{"compound": "monoclinic LiGe10MoTe8Se4", "space_group": "Cm", "method": "r2SCAN+rVV10", "magnetic moment [μB/atom]": 0.00}
{"compound": "BaSrCa2F8", "space_group": "I4/mmm", "method": "r2SCAN", "magnetic moment [μB/atom]": 0.00}
{"compound": "orthorhombic La2Cu3O6", "space_group": "Cmmm", "method": "PBEsol", "magnetic moment [μB/atom]": 0.00}
{"compound": "rhombohedral BS", "space_group": "R-3m", "method": "HSE06", "magnetic moment [μB/atom]": 0.00}
{"compound": "Cu12GeV4Te16", "space_group": "I-43m", "method": "r2SCAN", "magnetic moment [μB/atom]": 0.00}
{"compound": "rhombohedral Zr3Hg2N2", "space_group": "R-3m", "method": "r2SCAN", "magnetic moment [μB/atom]": 0.00}
{"compound": "tetragonal Rb3SiH3S2", "space_group": "I4cm", "method": "HSE06", "magnetic moment [μB/atom]": 0.00}
{"compound": "rhombohedral Zr2WOs3", "space_group": "R-3m", "method": "r2SCAN", "magnetic moment [μB/atom]": 0.00}
{"compound": "hexagonal CdZn", "space_group": "P-6m2", "method": "r2SCAN", "magnetic moment [μB/atom]": 0.00}
{"compound": "tetragonal MgAl4SiAs6", "space_group": "P-42_1m", "method": "r2SCAN", "magnetic moment [μB/atom]": 0.00}
{"compound": "rhombohedral Pb6YTe7", "space_group": "R-3", "method": "r2SCAN+rVV10", "magnetic moment [μB/atom]": 0.00}
{"compound": "orthorhombic RbHgF3", "space_group": "Pnma", "method": "HSE06", "magnetic moment [μB/atom]": 0.00}
{"compound": "tetragonal NaCaGd2AlTiO8", "space_group": "P-42_1m", "method": "r2SCAN", "remark": "the magnetic order is undecided", "magnetic moment [μB/atom]": 0.00}
{"compound": "tetragonal K2BiPaO6", "space_group": "P4/mmm", "method": "r2SCAN", "magnetic moment [μB/atom]": 0.00}
{"compound": "hexagonal Mg2Sc2Te5", "space_group": "P6_3/mmc", "method": "r2SCAN+rVV10", "magnetic moment [μB/atom]": 0.00}
{"compound": "trigonal Mg2BiI", "space_group": "P3m1", "method": "r2SCAN+rVV10", "magnetic moment [μB/atom]": 0.00}